Cd2AsBr (space group P3m1), neutral Br vacancy, 36-atom cell, from the pure elements / SevenNet-l3i5 (machine-learned potential) / energy of formation: 2.06 eV
CdHgSSe (space group R3m, No. 160), neutral Cd self-interstitial, 28-atom cell, from the pure elements / PBE / energy of formation: 1.04 eV